First-principles data

crystal  case  method  remark  result
fluorinated monoclinic ZrO2(001), with 7.5 bridging F per nm²  etch step *ZrF2 + HF(g) → *ZrF2-F + H (on 1 O) (HF splitting its H-F bond), in-plane supercell area: 1.07 nm2  rev-vdW-DF2//r²SCAN+rVV10  not checked against measurements  reaction energy relative to the separated reactants -1.31 eV
bare TiN(100) against amorphous SiO₂ terminated by 4.1 OH per nm²  initial uptake of bis(tert-butylimido)bis(dimethylamido)molybdenum after the inhibitor ethanol (100 Pa; a layer with a one-molecule gap in each cell wherever it stays), precursor pressure of 10 Pa  transition-state theory on optB88-vdW//r²SCAN+rVV10 (no better than guessing on published processes)  r2SCAN+rVV10 missed its lab check on sticking probabilities; first steps on ideal surfaces, not a film's selectivity; one patch of a glass that a learned potential made; the limits are for a further step that takes 1 s or no time; the slab has a lower form; this approach missed its lab check on selectivity; uptake on SiO2 may be too high; uptake on TiN(100) may be too low  lower limit of log10(uptake rate on TiN(100) / uptake rate on SiO₂) at 150 °C -27.1; lower limit of log10(uptake rate on TiN(100) / uptake rate on SiO₂) at 250 °C -26.3; lower limit of log10(uptake rate on TiN(100) / uptake rate on SiO₂) at 350 °C -25.7; upper limit of log10 of the uptake rate on TiN(100) over that on SiO₂ at 150 °C -24.3; upper limit of log10 of the uptake rate on TiN(100) over that on SiO₂ at 250 °C -21.8; upper limit of log10 of the uptake rate on TiN(100) over that on SiO₂ at 350 °C -20.1
the reaction Ru(EtCp)2* → Ru(EtCp)* + (EtCp)* on Ru(0001) precovered with 3.8 NH per nm²  1.59 nm² cell  rev-vdW-DF2  this method missed its lab check on clean surfaces' barriers; a lower path, on which other bonds change too, may exist; the path may rise further; only an estimate, as no saddle converged  forward activation barrier from the adsorbed reactant 1.94 eV; transition-state energy relative to the gas-phase reactant 0.97 eV
breakup of the free TaS⁺ molecular ion into atomic tantalum and S⁺  -  ωB97M-V//ωB97X-D3(BJ)  not checked against measurements; includes a large, rough spin-orbit shift; a ground state's spin is unsure; an atom's spin-orbit lowering may be too small  E_diss at 0 K 7.98 eV